Simulation summary

LC-ωPBE-D3(BJ)/SMD//B3LYP-D4 predicts that aqueous Si-N acid hydrolysis of Si(NH2)3-NHSi(OH)3 (SiN cluster model) with H3O⁺ (3 further explicit waters, etchant at 1 mol/L, associative path) (remark: this method missed its lab check) has a free energy of the pre-reaction complex with respect to the isolated reactants at 25 °C of -21.4 kJ/mol, a first transition-state free energy referenced to the reactants at infinite separation (silicon–oxygen bond formation, 25 °C) of -2.6 kJ/mol, a Gibbs free energy of the first intermediate (adduct) relative to the separated reactants at 25 °C of -18.0 kJ/mol, a Gibbs free energy of the second intermediate (adduct) relative to the separated reactants at 25 °C of -6.6 kJ/mol, a Gibbs energy ΔG of transition state 3 (involving 2 hydrogen transfers) at 25 °C referenced to the reactants at infinite separation of -5.2 kJ/mol and a free energy of adduct intermediate IM3 with respect to the isolated reactants at 25 °C of -83.0 kJ/mol.
HSE06 predicts that a threefold-coordinated Si atom (Si_3≡Si•) near the interface of ZrO2/SiO2 on Si(001) (0.7 Å into the Si from interface 4, the lower (001) face of Si against SiO2, Fermi level at the VBM of Si, against H2 molecules) (remark: one site in one model; not checked against measurements) has an E^f (q = +1), H-passivated site as reference of 1.09 eV, an E^f (q = 0), H-passivated site as reference of 1.03 eV and an E^f (q = -1), H-passivated site as reference of 1.82 eV.
r2SCAN+rVV10 gives the reaction [C4H7O2]* + Ru(tmm)(CO)3 → [C4H7O2]Ru(tmm)(CO)2* + CO (Ru(tmm)(CO)3 = tricarbonyl(trimethylenemethane)ruthenium) at a full inhibitor layer of butanoic acid (bound by nPrCOOH + OH* → C4H7O2* + H2O; 3.4 per nm²), less one molecule per cell, on OH-terminated amorphous SiO2 (4.1 OH nm⁻²) (1.45 nm² cell) (remark: not checked against measurements; an unconfirmed saddle; one patch of a glass that a learned potential made; the slab has a lower form) a transition-state energy relative to the separated reactants of 1.11 eV and a surface reaction barrier starting from the adsorbed state of 1.73 eV.
rev-vdW-DF2 with spin-orbit coupling gives 3L WS2 (AbA/BcB/AbA) (sites lettered from the bottom, anions in capitals, doped by two symmetric gates, carriers at 300 K, atoms held fixed, steps are vacuum above minus below, each extrapolated to the plane midway between the outermost atoms) (remark: the same calculation in r2SCAN+rVV10 missed its lab check) a potential step at a hole density of 3×10¹³ cm⁻² of 0.0 mV, a potential step at a hole density of 1×10¹³ cm⁻² of 0.0 mV, a potential step at a hole density of 0.3×10¹³ cm⁻² of 0.0 mV, an electrostatic potential step without doping of 0.0 mV, an electrostatic potential jump at a sheet electron density of 0.3×10¹³ cm⁻² of 0.0 mV and an electrostatic potential jump at a sheet electron density of 1×10¹³ cm⁻² of 0.0 mV.
r2SCAN+rVV10 gives a free-standing (110) film of 8 cation layers cut from cubic (Fm-3m) ZrO2 (with 2 H2O taken up on each face per 36 Å² cell) (remark: not checked against measurements; the film left that phase as it relaxed, and what it became depends on the search) a vertical distance from cation layer 1 to cation layer 2, counted from the surface and averaged over the upper and lower faces of 1.530 Å, a vertical distance from cation layer 2 to cation layer 3, counted from the surface and averaged over the upper and lower faces of 2.099 Å, a vertical distance from cation layer 3 to cation layer 4, counted from the surface and averaged over the upper and lower faces of 1.613 Å and a vertical distance from cation layer 4 to cation layer 5, counted from the surface and averaged over the upper and lower faces of 2.063 Å.
harmonic transition-state theory on RPBE//rev-vdW-DF2 gives SiH3Cl_ads → SiH3_ads + Cl_ads on silicon-terminated Mo3Si(110) a log10(k_1/s⁻¹), forward step, T = 200 °C of 9.6, a log10(k_1/s⁻¹), forward step, T = 300 °C of 10.2, a log10(k_1/s⁻¹), forward step, T = 400 °C of 10.5, a log10 of the reverse reaction rate per site in s⁻¹ at unit coverages and 300 °C of 11.7 and a log10 of the reaction probability per gas-surface collision at 300 °C of -0.1.
ωB97M-V//r2SCAN+rVV10 predicts that the reaction Mg* + 2 Cl* + 2 pyridine(g) → Mg vacancy + MgCl2(py)2(g) (py = pyridine) at a top Mg atom (originally bonded to 5 Cl) on (10-14) MgCl2 surface (1.56 nm² cell) (remark: not checked against measurements) has an overall reaction energy per atom removed of 0.71 eV.
r2SCAN on HSE06 geometries gives Zn on Si's site next to Zn on Si's site in diamond cubic Si in Fd-3m (charge +1, spin 1/2, about C2h symmetry, nucleus: Si with 4 Si at 2.35 to 2.36 Å, 5.9 Å from the atom with the most spin, mean of 4 alike) (remark: probably depends on the cell's size; sensitive to the k-mesh) an atomic spin population (Voronoi partitioning) of 0.007 electrons.
transition-state theory on rev-vdW-DF2//r2SCAN+rVV10 gives the reaction Hf(MeCp)2Me(OMe) → C14H19HfO* + H* (by C-H scission; Hf(MeCp)2Me(OMe) = methoxo(methyl)bis(methylcyclopentadienyl)hafnium) at a full inhibitor layer of acetic acid (bound by AcOH → C2H3O2* + ½ H2; 7.6 per nm²) on clean (0001) facet of Ru (1.57 nm² cell, gas at 10 Pa) (remark: not checked against measurements; from a constrained structure, not a true saddle; the final products' energy is unknown; the inhibitors move aside, over an unknown barrier; with estimated vibrations) a lg(r_net / s⁻¹) per site, competing pathways excluded, T = 150 °C of -50.8, a lg(r_net / s⁻¹) per site, competing pathways excluded, T = 250 °C of -42.0 and a lg(r_net / s⁻¹) per site, competing pathways excluded, T = 350 °C of -35.9.
r2SCAN+rVV10 predicts that a wurtzite ZnO (11-20) slab model (space group P63mc, 10 cation layers, no substrate) (with 3 HF taken up on each face per 29 Å² cell) (remark: not checked against measurements) has an average Bader charge per cation in cation layer 1 from each surface, both sides averaged of 1.39 e, an average Bader charge per cation in cation layer 2 from each surface, both sides averaged of 1.30 e, an average Bader charge per cation in cation layer 3 from each surface, both sides averaged of 1.27 e, an average Bader charge per cation in cation layer 4 from each surface, both sides averaged of 1.27 e and an average Bader charge per cation in cation layer 5 from each surface, both sides averaged of 1.27 e.
r2SCAN with HSE06 band edges gives the arsenic interstitial in beta-Si3N4 (with the pure elements as reservoirs) (remark: a lower state may be missing; not checked against measurements) a formation energy with the Fermi level at midgap of 6.31 eV and an equilibrium charge state for a mid-gap Fermi level of 0.00 e.
PBE0-D3(BJ)//ωB97X-D3(BJ) predicts that the dipolar dissociation (DD) channel e⁻ + ZrClI → Cl⁻ + [ZrI]⁺ + e⁻ (gas phase) (remark: not checked against measurements) has a minimum energy thermochemically required for the reaction at 0 K of 8.22 eV.
r2SCAN gives an O atom (bonded to 2 In and 1 Ga at 1.86 to 2.16 Å) in InGaZnO4 (amorphous, low density, 5.24 g/cm³) (defect-free, quenched sample 7) (remark: such values missed their lab check; a learned potential made the glass) an oxygen-17 quadrupolar coupling C_Q of 5.71 MHz and an EFG asymmetry parameter η of 0.22.
r2SCAN+rVV10 gives wurtzite AlN alloyed with Be and Si at 16.7% and 16.7% of the cation sites, respectively (stress-free, one quasi-random Al32Be8Si8N48 cell) (remark: not checked against measurements) an a of 3.038 Å and a c-axis length of 4.872 Å.
PW6B95-D3(BJ)//ωB97X-D3(BJ) gives the product complex (PC) of SiCl3(CH2CH2CH3)(g) + Si(NH2)3(g) → SiCl2(CH2CH2CH3)(g) + SiCl(NH2)3(g) (doublet; second reactant: a molecular model of a K centre, which is a threefold Si with an unpaired electron; surface modeled: silicon nitride) (remark: not checked against measurements) a H_rel (298 K, separated reactants as zero) of -57.8 kJ/mol.
B2GP-PLYP-D3(BJ)//ωB97X-D3(BJ) predicts that the OH⁻ + TaF2 fragmentation channel in DEA to gaseous TaF2(OH) (remark: not checked against measurements; a ground state's spin is unsure) has a minimum energy thermochemically required for the reaction at 0 K of 3.90 eV.